Computed values

According to PBE+rVV10L, Pt on a lattice site (Pt_Os) in hexagonal close-packed Os (1 in 36) (remark: doubtful: it includes the strain energy of another functional's geometry) has a substitution energy of 0.35 eV.
According to DFT (PBE), B substituting for Ge in GeSi2N4 in I-42d (1 in 4) has a substitution energy of 0.28 eV.
According to PBE+D3(BJ), Zr replacing Hf (Zr_Hf) (site 3 of 4) in trigonal Hf4 S2 Se3 Te3 in P3m1 (1 in 12) has a substitution energy of -0.10 eV.
According to PET-OMat-S+D3(BJ) (machine-learned potential), P replacing S (P_S) in hexagonal Ga2 S1 Se1 in P6_3mc (under -1.5% of biaxial strain in the (0001) plane, 1 in 8) has a substitution energy of 1.66 eV.
According to DFT (PBE), Mg replacing Ga (Mg_Ga) in trigonal Ga1 Sb1 in P3m1 (1 in 18) (remark: doubtful: it includes the strain energy of another functional's geometry) has a substitution energy of 0.12 eV.
According to DFT (PBEsol), Ge replacing Si (Ge_Si) in monoclinic Ca1 O5 Si1 Sn1 in C2/c (1 in 4) has a substitution energy of 3.47 eV.
At the DFT (PBEsol) level, In replacing Al (In_Al) (11-fold site) in trigonal Al3 Pt2 in P-3m1 (1 in 18) shows a substitution energy of 1.04 eV.
At the PBE+D3(BJ) level, Te substituting for S (site 3 of 3) in W2S3Se in P3m1 (1 in 12) shows a substitution energy of 1.47 eV.
At the DFT (PBEsol) level, P replacing N (P_N) (site 2 of 4) in trigonal Mo7 N8 Ti1 in P3m1 (1 in 16) (remark: doubtful: it includes the strain energy of another functional's geometry) shows a substitution energy of 2.34 eV.
At the r2SCAN+rVV10 level, Bi replacing Zr (Bi_Zr) in tetragonal As2 Sb2 Zn4 Zr1 in P4/mmm (1 in 4) (remark: doubtful: it includes the strain energy of another functional's geometry) shows a substitution energy of 2.93 eV.
According to DFT (PBE), Sn replacing Ti (Sn_Ti) in trigonal Hf1 N3 Ti1 Zr1 in P3m1 (under +3% of biaxial strain in the (0001) plane, 1 in 4) (remark: doubtful: it includes the strain energy of another functional's geometry) has a substitution energy of 6.20 eV.
At the DFT (PBE) level, B replacing Si (B_Si) (site 9 of 11) in trigonal Ge1 Si11 in P3m1 (1 in 44) (remark: doubtful) shows a substitution energy of 0.74 eV.
At the DFT (PBEsol) level, S replacing B (S_B) in tetragonal B2 C2 Y1 in P4/mbm (1 in 16) shows a substitution energy of 4.14 eV.
According to PET-OMat-S (machine-learned potential), Si replacing Al (Si_Al) (next to 2 Al, 3 As and 3 P) in trigonal Al4 As5 In2 P1 in P3m1 (1 in 12) has a substitution energy of 1.05 eV.
At the SevenNet-l3i5 (machine-learned potential) level, F replacing C (F_C) (site 3 of 3) in rhombohedral C5 Ti8 in R-3m (1 in 10) shows a substitution energy of -1.82 eV.
At the SCAN level, Zn replacing Pd (Zn_Pd) in tetragonal Co2 Pd1 Pt1 Si2 in P-4m2 (1 in 4) (remark: doubtful: it includes the strain energy of another functional's geometry) shows a substitution energy of 0.71 eV.
At the DFT-LDA level, Br replacing S (Br_S) (site 3 of 3) in trigonal Ga2 In2 S3 Se1 in P3m1 (1 in 12) (remark: doubtful: it includes the strain energy of another functional's geometry) shows a substitution energy of 0.62 eV.
According to DFT-LDA, Sn replacing Ge (Sn_Ge) in tetragonal Ca1 Ge2 Pd2 in I4/mmm (1 in 10) (remark: doubtful: it includes the strain energy of another functional's geometry) has a substitution energy of 0.31 eV.
At the DFT-LDA level, Pb substituting for Li in RbLiO in P63/mmc (1 in 8) shows a substitution energy of 3.36 eV.
According to PET-OMat-S (machine-learned potential), Al replacing Pb (Al_Pb) in rhombohedral Mg1 Pb1 Se1 Te1 in R3m (1 in 7) has a substitution energy of 0.72 eV.
According to PET-MAD-S 1.6 (machine-learned potential), Nb replacing Ti (Nb_Ti) in rhombohedral C2 Hf1 Ti1 in R-3m (1 in 7) has a substitution energy of 0.35 eV.
At the DFT (PBEsol) level, vanadium replacing Zr (next to 6 N) in trigonal C1 Hf1 N2 Zr2 in P3m1 (1 in 8) (remark: doubtful: the run may have ended in a false, metastable or unconverged electronic or spin state) shows a substitution energy of 2.27 eV.
According to r2SCAN meta-GGA, Te substituting for As in Al6AsP2Sb3 in Cm (1 in 4) (remark: doubtful: it includes the strain energy of another functional's geometry) has a substitution energy of 0.91 eV.
According to DFT (PBE), Ga substituting for Zn (next to 4 S) in Zn5S4Se in I-4 (1 in 15) has a substitution energy of 1.50 eV.
At the r2SCAN meta-GGA level, Mg replacing Li (Mg_Li) in orthorhombic C1 Li1 in Immm (under -1% of biaxial strain in the (001) plane, 1 in 32) shows a substitution energy of 1.23 eV.
According to r2SCAN meta-GGA, Cl replacing S (Cl_S) in rhombohedral Pb2 Rh3 S2 in R-3m (1 in 8) has a substitution energy of 0.41 eV.
According to optB88-vdW, Se substituting for S (site 4 of 4) in 6R-TaS2 in R3m (1 in 16) (remark: doubtful: it includes the strain energy of another functional's geometry) has a substitution energy of 0.70 eV.
According to DFT (PBEsol), Ta replacing Nb (Ta_Nb) in tetragonal C1 N3 Nb2 Ti2 in I4/mmm (1 in 8) has a substitution energy of -0.03 eV.
According to r2SCAN meta-GGA, Al substituting for Y in Y2ScGaN4 in R-3m (1 in 8) has a substitution energy of 1.62 eV.
At the DFT (PBE) level, Si substituting for Ga (site 3 of 3) in Ga3AlO6 in Cm (1 in 9) (remark: doubtful: it includes the strain energy of another functional's geometry) shows a substitution energy of -0.57 eV.
At the MACE-MPA-0 (machine-learned potential) level, Sn replacing Ga (Sn_Ga) (6-fold site) in monoclinic Al1 Ga1 Ge1 O5 in Pc (1 in 4) shows a substitution energy of 1.33 eV.
According to PBE+D3(BJ), Br replacing S (Br_S) (site 1 of 4) in orthorhombic Mo1 S8 W3 in Pmm2 (1 in 16) has a substitution energy of 1.94 eV.